Compound  System  Theory  Remark  Change in adsorption energy from the clean surface (positive if weaker) [eV]
adsorbed RuCl4 on Ru(0001) with preadsorbed NH at 7.9 per nm²  1.02 nm² cell  r2SCAN+rVV10//rev-vdW-DF2  the same calculation in rev-vdW-DF2 missed its lab check on clean surfaces; it may split as it lands; may be bound too weakly, as this method favours another spin  1.32